RPBE run on trigonal CuNiSe2 in No. 156 (remark: on (01−12)) finished: potential of zero charge in RPBE = 0.30 V, double layer's capacitance in RPBE = 13.8 μF/cm²
RPBE run on tetragonal Fe5Ni3 in No. 123 (remark: on (104)) finished: potential of zero charge in RPBE = -0.15 V, double layer's capacitance in RPBE = 25.7 μF/cm²
RPBE run on cubic Pd3S4 in No. 227, face: (1 0 0) (remark: on (100)) finished: potential of zero charge in RPBE = 0.67 V, double layer's capacitance in RPBE = 13.2 μF/cm²
RPBE run on orthorhombic Ru5Rh7 in No. 38 (remark: on (100)) finished: potential of zero charge in RPBE = 0.23 V, double layer's capacitance in RPBE = 16.7 μF/cm²
RPBE run on tetragonal Pd2Au3In3 in No. 123 (remark: on (110)) finished: potential of zero charge in RPBE = -0.28 V, double layer's capacitance in RPBE = 15.0 μF/cm²
RPBE run on Mo3S4 in R-3 (remark: on (10−11)) finished: potential of zero charge in RPBE = 0.13 V, double layer's capacitance in RPBE = 14.0 μF/cm²
RPBE run on orthorhombic BiIn2Te3 in No. 71 (remark: on (001)) finished: potential of zero charge in RPBE = -0.52 V, double layer's capacitance in RPBE = 16.1 μF/cm²
RPBE run on cubic PdAuIn2 in No. 225 (remark: on (111)) finished: potential of zero charge in RPBE = -0.38 V, double layer's capacitance in RPBE = 16.1 μF/cm²